Computed values

Compound, Symmetry, Case, Method, Remark, Result
gaseous RuH(iPr-amd)(CO)2, -, "name: dicarbonyl(N,N'-diisopropylacetamidinato)hydridoruthenium", B2GP-PLYP-D3(BJ)//ωB97X-D3(BJ), not checked against measurements, ionisation energy (vertical) 7.48 eV; adiabatic ionization potential 7.26 eV; vertical electron affinity EA_v 0.58 eV; adiabatic electron affinity EA_ad 0.96 eV; anion VDE 1.74 eV
AlI3 on the Al/Rh-terminated (110) surface of RhAl at an initial PF3 coverage of 3.0 nm⁻², -, slab area 1.01 × 10⁻¹⁴ cm² per cell, rev-vdW-DF2, a bond is so stretched that an adsorbate may be little more than its pieces; an adsorbed state may be short-lived; it may split as it lands, Bader net charge Q_ads 0.28 e; Δφ on adsorption -0.13 eV; maximum harmonic vibrational wavenumber of the adsorbate 418 cm⁻¹
amorphous gallium-zinc oxide (1:5 Ga:Zn), -, "O atom (neighbours Zn at 1.85 Å (which has 3 O), Zn at 1.94 Å (4 O), Zn at 1.95 Å (4 O)), quenched structure 1, no defects, broadening of 1 eV, energy axis shifted so the ZnO peak matches experiment", LAK with a full core hole on r2SCAN geometries, such values missed their lab check; a learned potential made the glass, O K-edge XANES peak energy (peak 5 of 5) 547.0 eV
amorphous 2:1:2 indium-gallium-zinc oxide, -, "Zn atom (bonded to 4 O; 2.66 Å from the defect) at an O vacancy (charge +2; the missing O was bonded to 1 In, 1 Ga and 1 Zn; nearest metals Zn at 2.7 Å, Zn at 2.7 Å, Ga at 2.8 Å, In at 3.1 Å and Ga at 3.6 Å)", LAK on r2SCAN geometries, such values missed their lab check; a learned potential made the glass; includes a lasting rearrangement of the glass, C_Q (e²qQ/h) of ⁶⁷Zn 47.6 MHz
a Si vacancy with added 4 H near the interface of pseudomorphic Si0.75Ge0.25 on Si(001), -, 3.4 Å into the Si from interface 1, HSE06 hybrid DFT, one site in one model; not checked against measurements, "binding energy w.r.t. 4 gas-phase H atoms (positive when bound), Fermi level at the conduction band edge of Si0.75Ge0.25 11.44 eV"
Ag, Fm-3m, Si on Ag's site, optB86b-vdW on r2SCAN geometries, not checked against measurements, "dissolution energy of Si, referenced to bulk Si 0.57 eV"
monoclinic zirconia, P21/c, "La–vacancy defect pair (La_Zr–V_O), charge 0, spin 1/2, on the O site with 3 Zr at a mean 2.09 Å, about C1 symmetry, nucleus: Zr with 6 O at 2.07 to 2.17 Å, 3.6 Å from the atom with the most spin", r2SCAN on HSE06 geometries, "hardly checked against measurements for such a metal; much of the isotropic part may be the PAW potential's error; the isotropic part is numerically unsure by about 3 MHz; the orbital term is left out, and may be large; the isotropic part lacks core polarization; in a test radical the isotropic part was over 25% off the all-electron value", isotropic component of the ⁹¹Zr hyperfine tensor -80.8 MHz
dissociation of adsorbed Si(CH3)2(N(C(CH3)(NCH3))(CH3)) into adsorbed Me-amd and adsorbed Si(CH3)2 on Co(0001), -, "Me-amd: N,N'-dimethylacetamidinate", RPBE//rev-vdW-DF2, not checked against measurements, reaction energy for separately adsorbed reactants and products -0.17 eV
amorphous Si3N4 with 4.3 F and 4.3 NH per nm², -, "etch step (*N)SiF3 + Cl(g) → *N• + SiClF3(g) (Cl• breaking the last Si-N back bond, from the Si side; once the site has reacted with 2 HF), site with one Si atom initially bonded to three F (1.57, 1.58, 1.58 Å) and one N (1.67 Å), 1.16 nm² surface cell", HSE06-D3(BJ)//r2SCAN+rVV10, "this method missed its lab check on barriers; a higher saddle may lie on the way; its edge-sharing tetrahedra may be unusually reactive; one patch of a glass that a learned potential made; one site of one small amorphous model; semilocal DFT tends to lower or remove radicals' barriers; the surface is metastable, as it has a lower form; without the halogen atom's spin-orbit coupling", saddle-point energy relative to the separated reactants 0.13 eV
gas-phase reaction Ta(CH3O)5 + N2H4 → Ta(NH2NH)(CH3O)4 + CH3OH, -, -, r2SCAN-D4//ωB97X-D3(BJ), the same calculation in ωB97M-V missed its lab check on transition metals' reaction enthalpies, H(products) − H(reactants) at 298 K 32.4 kJ/mol
single Ge adatom on 1L h-BN, -, -, transition-state theory on PBEsol with r2SCAN+rVV10's prefactor, the same calculation in r2SCAN+rVV10 missed its lab check on barriers; the search for paths was incomplete; a saddle lies slightly off the traced path, hop frequency per pathway in the easiest direction at 25 °C 280000 s⁻¹; hop frequency per pathway in the easiest direction at 100 °C 8.3e+06 s⁻¹; hop frequency per pathway in the easiest direction at 250 °C 3.9e+08 s⁻¹; hop frequency per pathway in the easiest direction at 400 °C 3.3e+09 s⁻¹
pristine AlN(10-10), -, "ordered monolayer of the sulfonic acid C4H10O3S (R-SO3H → RSO3* + H*, R = butyl, H* on a surface anion), packing density 2.59 molecules/nm², 2 per supercell", optB88-vdW on rev-vdW-DF2 geometries, not checked against measurements, "ΔE_rxn per molecule (vs uncoated surface + gas, negative if favourable) -5.45 eV"
Q³ α-cristobalite SiO2(101) surface (4.9 SiOH nm⁻²), -, "band of the Mo-Cl stretch of Cl bonded to Mo (one mode per cell) at the reacting site after the step O-MoCl4* + H2O → O-MoCl3(OH)* + HCl (earlier: MoCl5 binds at O-H and loses Cl as HCl), computational cell 1.6 nm² in area", rev-vdW-DF2, the product may have lower forms, mean length of the bonds involved in the stretch 2.276 Å
amorphous TiSi2O6, -, "one CH4 molecule, at one cell's lowest site, centred 3.01 Å from the nearest atom of the undisturbed glass, closest contact H to O 2.42 Å, at rest", r2SCAN+rVV10, a learned potential made the glass, "guest harm. vib. freq. (highest, glass fixed) 3150 cm⁻¹; rigid-host harmonic frequency ω of guest mode 2 (in descending order of frequency) 3140 cm⁻¹; rigid-host harmonic frequency ω of guest mode 3 (in descending order of frequency) 3120 cm⁻¹; 4th highest harmonic frequency of the guest (host atoms fixed) 3000 cm⁻¹; 5th highest harmonic frequency of the guest (host atoms fixed) 1550 cm⁻¹; 6th highest harmonic frequency of the guest (host atoms fixed) 1540 cm⁻¹"
amorphous 1:1:4 indium-gallium-zinc oxide, -, "H atom (of a hydroxyl; nearest O at 0.986 and 1.82 Å; its O has Ga at 1.87 Å (which has 4 O), Zn at 2.10 Å (4 O), Zn at 2.25 Å (4 O)) at interstitial H (charge -1; as a hydroxyl; nearest metals Ga at 2.4 Å, Ga at 2.6 Å, Ga at 2.6 Å, Zn at 2.7 Å and Zn at 2.8 Å)", HSE06 on r2SCAN geometries, "such values missed their lab check, which had only other elements; a learned potential made the glass; it may ionize in a larger cell; metals trap two of the electrons, and in HSE06 such forms are almost never as stable as charge +1; includes a lasting rearrangement of the glass", ²H QCC (C_Q) 0.227 MHz; EFG asymmetry parameter η 0.08
initial TS of acidic hydrolytic cleavage of the Si–N bond in Si(OH)3–NHSiH3 (silicon nitride cluster model) by H3O⁺ in aqueous solution, -, "2 further explicit waters, etchant at 1 mol/L, associative path; at this point: Si-O forms", ωB97M-V/SMD//B3LYP-D4, -, Wiberg bond order between the central Si and the leaving N 0.55; central Si atomic charge (IAO) 1.90 e; IAO charge on the leaving N -0.94 e; WBI of the forming Si–O bond 0.08
amorphous 1:3:6 indium-gallium-zinc oxide, -, "O atom (bonded to 1 In and 3 Zn; 2.85 Å from the defect) at an O vacancy (charge +2; the missing O was bonded to 3 In and 1 Zn; nearest metals Zn at 2.4 Å, In at 2.4 Å, In at 2.5 Å, In at 2.7 Å and In at 2.9 Å)", HSE06 on r2SCAN geometries, such values missed their lab check; a learned potential made the glass; includes a lasting rearrangement of the glass, ¹⁷O QCC (C_Q) -2.31 MHz
gaseous Rh(NMe2)3, -, name: tris(dimethylamido)rhodium, binary-encounter-Bethe (BEB) theory on G0W0 levels//ωB97X-D3(BJ), not checked against measurements, peak electron-impact TICS 35.2 Å²; electron energy at which the ionization cross section peaks 72 eV
"θ-TaN(0001), with a full layer of NH in the places of the next N", -, "Cl atom (in Cl3H2NTa; bonded to Ta; accepting 2 H bonds from N; one of 3 alike) of the adsorbed product of the step N-TaCl4* + NH2 → N-TaCl3(NH2)* + Cl (earlier: TaCl5 binds at N-H and loses Cl as HCl), θ = 1.12 nm⁻²", RPBE ΔSCF on r2SCAN+rVV10 geometries, "its lab check passed, but had no case like this; an idealized termination; the slab is probably too thin, so it may be 0.4 eV off; the product may have lower forms", BE(Cl 2p3/2) relative to the Fermi edge with single-line experimental calibration 198.83 eV
"loss of one H atom from adsorbed CHCHNH to the surface, forming CHCHN* and H*, on Al-terminated Ni2Al3(10-11)", -, -, rev-vdW-DF2, this method missed its lab check, E_a from the adsorbed reactant 1.70 eV
amorphous In2O3, -, "O atom (bonded to 4 In at 2.06 to 2.35 Å), defect-free, quenched sample 6", r2SCAN meta-GGA, such values missed their lab check; a learned potential made the glass, ¹⁷O QCC (C_Q) 2.20 MHz; EFG asymmetry parameter η 0.18
parallel bilayer of GaSe-type AlS in AbbA AbbA stacking, -, "stacking listed bottom to top, anions in uppercase", r2SCAN+rVV10, not checked against measurements, relative energy with respect to AbbA BccB stacking 55.95 meV per unit cell; vertical separation between the closest atomic planes of neighboring layers 3.842 Å
clean InAs(110), -, "band of the antisymmetric N-C stretch of CH3 bonded to N (one mode per cell) at the reacting site after the step SiMe3(NMe2) → SiMe3* + NMe2*, computational cell 1.6 nm² in area", r2SCAN+rVV10, the product may have lower forms, mean length of the bonds involved in the stretch 1.445 Å; longitudinal Cartesian force constant between the bonded atoms 20.9 eV/Å²
Pd in place of one Mo atom in the top plane of the Mo(100) surface, -, -, r2SCAN+rVV10 on rescaled rev-vdW-DF2 geometries, the same calculation in rev-vdW-DF2 missed its lab check on pure metals, "E_sub (Pd replacing Mo, solid Pd and Mo as references) -1.16 eV; segregation energy E_seg with respect to the same type of site at a depth of 4.6 Å (negative if this site is favoured) -2.06 eV"
cubic BN (F-43m) with Be on 3.12% of the B sites (2.7×10²¹ cm⁻³), -, "periodic array of neutral dopants, at the undoped r2SCAN lattice, no spin-orbit coupling", TASK on r2SCAN geometries, not checked against measurements, Fermi level position below the valence band maximum 0.297 eV; depth of the Fermi level below the CBM 5.725 eV
amorphous 5:1:6 indium-gallium-zinc oxide, -, "Zn atom (bonded to 5 O at 1.97 to 2.20 Å), quenched structure 5, no defects", r2SCAN meta-GGA, such values missed their lab check; a learned potential made the glass, C_Q (e²qQ/h) of ⁶⁷Zn 7.1 MHz; EFG asymmetry parameter η 0.79
"antipolar orthorhombic HfO2 (space group 61, Pbca) with Y occupying 12.5% of cation sites and compensating vacancies on 3.12% of O sites, dopant layers filling adjacent cation planes in turn along the polar phase's b axis", -, "supercell of Hf28Y4O62, σ_ij = 0 for all components", HSE06 on r2SCAN+rVV10 geometries, not checked against measurements, calculated band gap (counting any defect levels) 5.57 eV
bare GaN(10-10), -, "C atom (bonded to H and 2 C, and to Ga of the surface) of intact adsorbed Pt(MeCp)Me3, coverage 1.01 per nm²", PBEsol ΔSCF on r2SCAN+rVV10 geometries, "its lab check passed, but had no case like this; partly dissociated, with a bond stretched by over 18%; at best metastable, as a reacted form is lower", "E_B(C 1s) (adsorbate-free surface E_vac = 0, calibrated to one experimental line) 289.14 eV"
a bilayer of WSiGeN4 (N-Si-N-W-N-Ge-N from the bottom) on MoSi2N4 in AbBcBbA CbBaBbC stacking, -, "sites lettered from the bottom, anions in capitals, strained to a common lattice", HSE06 on r2SCAN+rVV10 geometries, not checked against measurements, calculated band gap 1.82 eV
the gas-phase dissociation MoCl5(thf)⁻ → MoCl4(thf)⁻ + Cl, -, thf: tetrahydrofuran, ωB97M-V//ωB97X-D3(BJ), not checked against measurements; far from the other functionals, dissociation energy (T = 0 K) 2.94 eV
bare TiC(100), -, "ordered monolayer of the thiol C10H5F17S (R-SH → RS* + ½ H2, R = 1H,1H,2H,2H-perfluorodecyl), 3.06 molecules per nm², 2 per cell", rev-vdW-DF2, not checked against measurements, "ΔE_rxn per molecule (vs uncoated surface + gas, negative if favourable) -1.47 eV; grafting energy per unit area from the vapour onto the ungrafted surface (negative = favourable) -4.5 eV/nm²; work function of the unfunctionalized surface 4.69 eV"
the gas-phase dissociation MnCp(CO)(NCMe) → MnCp(CO) + MeCN, -, NCMe: acetonitrile, ωB97M-V//ωB97X-D3(BJ), not checked against measurements; a ground state's spin is unsure, BDE(0 K) 0.54 eV